Simulation summary

Calculations on Ag4C2SO5 (space group Pm) with PBEsol yield a transverse speed of sound in a polycrystal of 1.321 km/s and an elastic Debye temperature of 186.0 K.
With r2SCAN, we obtain for ScAuGaAl4 (space group P4/mmm) an energy of formation of -0.34 eV/atom.